r²SCAN+rVV10 and r²SCAN run on AgInGeTe4 [I-4] finished: elastic tensor component C16 = 1.1 GPa